DFT results

When a film of crystalline Zr3TiC4 on amorphous Al2O3, interfacial oxygen 7 nm⁻² is calculated with DFT-r2SCAN (remark: a learned potential made the glass), the workfunction of the detached gate metal is 4.709 eV.
When crystalline MoTi on amorphous HfSiO4 with 7 O/nm² between them is calculated with DFT-r2SCAN (remark: a learned potential made the glass), the workfunction of the detached gate metal is 4.760 eV and the unrelaxed work of separation is 1.847 J/m².
When a film of largely disordered La3Ir on amorphous Al2O3, interfacial oxygen 2 nm⁻² is calculated with DFT-r2SCAN (remark: a learned potential made the glass), the workfunction of the detached gate metal is 2.783 eV and the unrelaxed work of separation is 3.451 J/m².
We ran DFT-r2SCAN on a film of Tc3Mo on amorphous Al2O3 (remark: a learned potential made the glass) and found that its workfunction of the detached gate metal is 4.109 eV and its unrelaxed work of separation is 2.231 J/m².
When a film of crystalline ZrN on amorphous ZrO2, interfacial oxygen 4.5 nm⁻² is calculated with DFT-r2SCAN (remark: a learned potential made the glass), the workfunction of the detached gate metal is 5.506 eV.
We ran DFT-r2SCAN on a film of crystalline HfNbC2 on amorphous HfO2, interfacial oxygen 7 nm⁻² (remark: a learned potential made the glass) and found that its workfunction of the detached gate metal is 5.266 eV.
We ran DFT-r2SCAN on a film of crystalline Ru3Rh on amorphous ZrO2, interfacial oxygen 2 nm⁻² (remark: a learned potential made the glass) and found that its workfunction of the detached gate metal is 5.429 eV and its unrelaxed work of separation is 1.578 J/m².
When a film of crystalline Mo3Ni on amorphous ZrO2, interfacial oxygen 2 nm⁻² is calculated with DFT-r2SCAN (remark: a learned potential made the glass), the workfunction of the detached gate metal is 4.704 eV and the unrelaxed work of separation is 2.697 J/m².
When crystalline Al3Nb on amorphous HfSiO4 with 2 O/nm² between them is calculated with DFT-r2SCAN (remark: a learned potential made the glass), the workfunction of the detached gate metal is 4.246 eV and the unrelaxed work of separation is 1.171 J/m².
When a film of crystalline NbTi on amorphous Al2O3 is calculated with DFT-r2SCAN (remark: a learned potential made the glass), the workfunction of the detached gate metal is 4.306 eV and the unrelaxed work of separation is 3.796 J/m².
We ran DFT-r2SCAN on a film of IrTa on amorphous ZrO2 (remark: a learned potential made the glass) and found that its workfunction of the detached gate metal is 4.227 eV and its unrelaxed work of separation is 3.565 J/m².
When a film of AlCo on amorphous HfO2 is calculated with DFT-r2SCAN (remark: a learned potential made the glass), the workfunction of the detached gate metal is 4.179 eV and the unrelaxed work of separation is 2.383 J/m².
We ran DFT-r2SCAN on a film of Ni3Al on amorphous HfO2 (remark: a learned potential made the glass) and found that its workfunction of the detached gate metal is 4.331 eV and its unrelaxed work of separation is 2.046 J/m².
When a film of crystalline Ir3Ni on amorphous Al2O3 is calculated with DFT-r2SCAN (remark: a learned potential made the glass), the workfunction of the detached gate metal is 5.451 eV and the unrelaxed work of separation is 1.173 J/m².
We ran DFT-r2SCAN on a film of Ti3Hf on amorphous HfSiO4 (remark: a learned potential made the glass) and found that its workfunction of the detached gate metal is 3.472 eV and its unrelaxed work of separation is 3.321 J/m².
We ran DFT-r2SCAN on a film of Nb3Lu on amorphous Al2O3 (remark: a learned potential made the glass) and found that its workfunction of the detached gate metal is 3.077 eV and its unrelaxed work of separation is 3.479 J/m².